We ran DFT (PBEsol) on MnCoP(010) (Pnma) (6.8 Å slab) and found that its mean nearest-neighbour distance is 2.219 Å, its geometric slab thickness excluding atomic radii is 5.225 Å and its min. internuclear distance is 2.144 Å.

When BaThTe₄(110) (C2/m) (11.4 Å slab) is calculated with r2SCAN meta-GGA, the mean nearest-neighbour distance is 3.079 Å, the geometric slab thickness excluding atomic radii is 10.30 Å and the min. internuclear distance is 2.826 Å.

When a sheet of BN (Fmm2) (4 layers) is calculated with rev-vdW-DF2, the mean nearest-neighbour distance is 1.450 Å, the thickness between the outermost atoms is 9.973 Å and the avg. interlayer spacing is 3.324 Å.

We ran DFT (PBE) on RbO₃Cl(112̄0) (R3m) (12.1 Å slab) and found that its mean nearest-neighbour distance is 1.812 Å, its geometric slab thickness excluding atomic radii is 10.85 Å and its min. internuclear distance is 1.514 Å.

When anti-CdCl2-type Cs₂O(112̄0) (4.1 Å slab) is calculated with r2SCAN meta-GGA, the mean nearest-neighbour distance is 2.641 Å, the geometric slab thickness excluding atomic radii is 2.780 Å and the min. internuclear distance is 2.641 Å.

When the (11-20) surface of ZrSiC2 (P63mc) (6.6 Å film) is calculated with DFT (PBE), the mean nearest-neighbour distance is 1.926 Å, the geometric slab thickness excluding atomic radii is 5.266 Å and the min. internuclear distance is 1.798 Å.

When a slab cut parallel to the (111) plane of Cr (~11 Å thick, outermost Cr replaced by Mn) is calculated with DFT (PBEsol), the mean nearest-neighbour distance is 2.329 Å, the thickness between the outermost atoms is 10.04 Å and the nearest-neighbor distance between a substituted site and the rest of the film is 2.160 Å.

We ran DFT (PBEsol) on Li₉Al₄(001) (C2/m) (5.2 Å slab) and found that its mean nearest-neighbour distance is 2.690 Å, its geometric slab thickness excluding atomic radii is 4.873 Å and its min. internuclear distance is 2.644 Å.

We ran DFT (PBEsol) on rock salt ZrN(001) (Fm3̄m) (6.8 Å slab) and found that its mean nearest-neighbour distance is 2.214 Å, its geometric slab thickness excluding atomic radii is 4.704 Å and its min. internuclear distance is 2.146 Å.

When CaMn₂PAs(112̄0) (P3m1) (3.7 Å slab) is calculated with DFT-LDA, the mean nearest-neighbour distance is 2.350 Å, the geometric slab thickness excluding atomic radii is 2.415 Å and the min. internuclear distance is 2.193 Å.

When Ta₂C(001) (Fd3̄m) (8.8 Å slab) is calculated with DFT (PBE), the mean nearest-neighbour distance is 2.157 Å, the geometric slab thickness excluding atomic radii is 6.878 Å and the min. internuclear distance is 2.129 Å.

We ran DFT (PBEsol) on a (100) film of Ca3Hg2 (about 8 Å thick, with Ag for the outermost Hg) and found that its mean nearest-neighbour distance is 3.001 Å, its thickness between the outermost atoms is 6.650 Å and its nearest-neighbor distance between a substituted site and the rest of the film is 2.918 Å.

We ran PBE+D3(BJ) on an ultrathin sheet of Pt₃SSe₅ (P31m) (1-layer) and found that its mean nearest-neighbour distance is 2.466 Å, its thickness between the outermost atoms is 2.675 Å and its lattice parameter a is 6.367 Å.

We ran DFT (PBE) on the (11-20) surface of RuIrSi4 (R-3m) (4.0 Å film) and found that its mean nearest-neighbour distance is 2.380 Å, its geometric slab thickness excluding atomic radii is 2.121 Å and its min. internuclear distance is 2.367 Å.

When half-Heusler TaFeSb(110) (10.5 Å slab) is calculated with r2SCAN meta-GGA (remark: doubtful), the mean nearest-neighbour distance is 2.482 Å, the geometric slab thickness excluding atomic radii is 8.726 Å and the min. internuclear distance is 2.404 Å.

We ran r2SCAN+D3(BJ) on an ultrathin sheet of MoReS₄ (C2/m) (thickness of 2 layers) and found that its mean nearest-neighbour distance is 2.383 Å, its thickness between the outermost atoms is 9.378 Å and its avg. interlayer spacing is 6.147 Å.

When B1 MgS(110) (9.2 Å slab) is calculated with DFT (PBEsol), the mean nearest-neighbour distance is 2.508 Å, the geometric slab thickness excluding atomic radii is 7.417 Å and the min. internuclear distance is 2.446 Å.

We ran r2SCAN+D3(BJ) on an ultrathin sheet of GeCrTe₃ (R3̄) (thickness of 2 layers) and found that its mean nearest-neighbour distance is 2.584 Å, its thickness between the outermost atoms is 10.41 Å and its avg. interlayer spacing is 6.940 Å.

When MnP-type PtSi(100) (5.6 Å slab) is calculated with r2SCAN meta-GGA, the mean nearest-neighbour distance is 2.365 Å, the geometric slab thickness excluding atomic radii is 4.583 Å and the min. internuclear distance is 2.350 Å.

When Y₂ScInN₄(010) (Cm) (6.8 Å slab) is calculated with DFT (PBE), the mean nearest-neighbour distance is 2.152 Å, the geometric slab thickness excluding atomic radii is 5.280 Å and the min. internuclear distance is 2.058 Å.

When RuCuAl₄(112̄0) (R3̄m) (8.2 Å slab) is calculated with DFT (PBEsol), the mean nearest-neighbour distance is 2.458 Å, the geometric slab thickness excluding atomic radii is 6.238 Å and the min. internuclear distance is 2.416 Å.

We ran DFT (PBE) on the (11-20) surface of In2CS (R3m) (7.7 Å film) and found that its mean nearest-neighbour distance is 2.259 Å, its geometric slab thickness excluding atomic radii is 6.100 Å and its min. internuclear distance is 2.128 Å.

We ran r2SCAN meta-GGA on InAlAs₂(101̄0) (P3̄m1) (10.0 Å slab) and found that its mean nearest-neighbour distance is 2.638 Å, its geometric slab thickness excluding atomic radii is 9.052 Å and its min. internuclear distance is 2.527 Å.

When orthorhombic BaCl₂(010) (Pnma) (4.7 Å slab) is calculated with r2SCAN meta-GGA, the mean nearest-neighbour distance is 3.045 Å, the geometric slab thickness excluding atomic radii is 3.065 Å and the min. internuclear distance is 3.044 Å.

When YScO₃(010) (P2₁/m) (5.6 Å slab) is calculated with r2SCAN meta-GGA, the mean nearest-neighbour distance is 2.070 Å, the geometric slab thickness excluding atomic radii is 4.112 Å and the min. internuclear distance is 1.952 Å.

We ran DFT (PBEsol) on a slab cut parallel to the (100) plane of MnFeB₂ (slab thickness of about 7 Å, indexed in the ordered cell, Fe atoms nearest the surface replaced with Ru) and found that its mean nearest-neighbour distance is 1.941 Å, its thickness between the outermost atoms is 5.964 Å and its nearest-neighbor distance between a substituted site and the rest of the film is 2.102 Å.

When TiTaSi₄(001) (P2/c) (8.3 Å slab) is calculated with DFT (PBEsol), the mean nearest-neighbour distance is 2.509 Å, the geometric slab thickness excluding atomic radii is 7.310 Å and the min. internuclear distance is 2.474 Å.

We ran DFT (PBEsol) on CsCl-type SiRu(110) (4.1 Å slab) and found that its mean nearest-neighbour distance is 2.457 Å, its geometric slab thickness excluding atomic radii is 1.996 Å and its min. internuclear distance is 2.457 Å.

We ran DFT (PBEsol) on L12 TaCo₃(111) (10.4 Å slab) and found that its mean nearest-neighbour distance is 2.497 Å, its geometric slab thickness excluding atomic radii is 8.205 Å and its min. internuclear distance is 2.483 Å.

We ran PBE+D3(BJ) on a sheet of TaMoSe4 (C2/m) (3 layers) and found that its mean nearest-neighbour distance is 2.553 Å, its thickness between the outermost atoms is 15.98 Å and its avg. interlayer spacing is 6.305 Å.

We ran DFT (PBEsol) on a slab cut parallel to the (101̄1) plane of TiO (~7 Å thick, outermost O replaced by S) and found that its mean nearest-neighbour distance is 2.012 Å, its thickness between the outermost atoms is 7.824 Å and its nearest-neighbor distance between a substituted site and the rest of the film is 2.302 Å.

When BaFe₂S₃(110) (Cmcm) (6.8 Å slab) is calculated with DFT (PBE) (remark: doubtful), the mean nearest-neighbour distance is 2.323 Å, the geometric slab thickness excluding atomic radii is 5.456 Å and the min. internuclear distance is 2.150 Å.